First-principles data

Formula & Symmetry & System & Method & Remark & Result \\
\hline
Mg$_{3}$MoO$_{6}$ & No. 148 & face: (0 1 2) & a search for surface states (r2SCAN) & - & calculated surface band gap 2.76 eV \\
(110) MnCo$_{3}$Al$_{2}$ surface & No. 123 & - & RPBE & on (110), next to Co and Mn & activation barrier E$_{a}$ for dissociating gaseous N$_{2}$ on the surface, calculated with the RPBE functional 1.02 eV; DFT-RPBE transition state energy for dissociative chemisorption of N$_{2}$ 1.02 eV \\
Gd$_{7}$Sc$_{8}$OsO$_{16}$ & No. 160 & - & r2SCAN & the magnetic order is undecided & magnetic moment 0.00 μB per atom \\
Hf$_{8}$C$_{3}$N$_{4}$ & No. 12 & - & r2SCAN & - & K$_{0}$ 246 GPa \\
Rb$_{2}$SnO$_{3}$ & No. 63 & - & HSE06+D3 & - & ΔE$_{f}$ -1.72 eV per atom \\
Zr$_{5}$BN$_{4}$ & No. 12 & - & r2SCAN & - & G-modulus 164 GPa; Young's modulus 400 GPa \\
Nb4O5 & P42/nmc & - & r2SCAN & - & G-modulus 127 GPa; Young's modulus 325 GPa \\
Pb$_{2}$Pa$_{2}$O$_{7}$ & No. 65 & - & HSE06 & - & calculated E$_{g}$ (direct) 3.77 eV \\